Crystal	Symmetry	System	Theory	Remark	Result	experiment
In₆GaN₂As₅	No. 160	neutral V_As (site 2 of 5), 42-atom simulation cell	HISS	-	density of electronic states g(E) within roughly 0.4 eV on either side of the Fermi level 0.072 states/eV per atom	-
SiGe	P1	neutral Si vacancy (site 1 of 7), 28-atom cell	r2SCAN meta-GGA	-	maximum atomic displacement in the host lattice 1.907 Å	-
CaTiGeO₅	No. 15	titanium-site vanadium, site fraction 1/4	r2SCAN meta-GGA	-	theoretical largest E_g near the Fermi energy 1.674 eV; theoretical ε(lowest unoccupied) − ε(highest occupied) 1.167 eV	-
Pt₃TeSSe₄	No. 143	neutral Pt_Se (site 2 of 2), 27-atom supercell, referenced to the pure elements	MACE-MPA-0 (machine-learned potential)	doubtful: it includes the strain energy of another functional's geometry	formation energy 0.7 eV	-
Ni₅In₃Sn₂(110) surface	No. 63	7.9 Å thick	r²SCAN+rVV10	doubtful: it includes the strain energy of another functional's geometry	surface energy 1.6 J/m2	-
Ca₂LaCu₄Ga₂	No. 12	neutral V_Ga, 27-atom simulation cell	r2SCAN meta-GGA	-	density of electronic states g(E) within roughly 0.4 eV on either side of the Fermi level 0.567 states/eV per atom	-
Mg5HfAg4	P4/mmm	neutral Ag vacancy (12-fold site), 40-atom cell, from the pure elements	r2SCAN meta-GGA	-	formation energy 0.9 eV	-
Ti₃Cu₂O	No. 213	Mn_Cu, site fraction 1/8	AM05	doubtful: it includes the strain energy of another functional's geometry	substitutional energy 0.5 eV	-
Pd₂CuSn	No. 225	-	r2SCAN meta-GGA	-	cell parameter a 6.275 Å; mass density 10.62 g/cc; mean nearest-neighbour (NN) spacing 2.717 Å; average distance between Pd and its 8 nearest neighbours 2.717 Å	Pd2CuSn (cabriite, Pmmm): density 10.73 g/cm³ (X-ray density)
Ir₃Rh	No. 221	-	DFT-LDA	-	density of electronic states g(E) within roughly 0.2 eV on either side of the Fermi level 1.046 states/eV per atom	-
Sr₂ZnReO₆	No. 87	-	SevenNet-l3i5 (machine-learned potential)	-	heat of formation -2.1 eV/atom	-
Zn₂SiO₄-V	-	-	r²SCAN+rVV10	-	heat of formation -2.2 eV/atom	Zn2SiO4 (willemite, R-3): formation enthalpy -1584 kJ/mol (298 K)
PtSnTe	No. 29	neutral Pt_Te, 24-atom supercell, referenced to the pure elements	HSE06 hybrid DFT	doubtful: it includes the strain energy of another functional's geometry	formation energy 2.0 eV	-
TiMnSb	No. 62	-	DFT (PBEsol)	-	polycrystalline longitudinal elastic wave velocity v_l 5.060 km/s; polycrystalline shear wave velocity 2.589 km/s; θ_D from the mean sound velocity 338.8 K	-
Rb₂InBiBrCl₅	No. 1	-	HSE06 hybrid DFT	-	volume per atom 37 Å³/atom	-
V3Ir	Fm-3m	-	GAM	-	density of electronic states g(E) within roughly 0.2 eV on either side of the Fermi level 0.774 states/eV per atom; average v_F 2.630 10⁵ m/s	-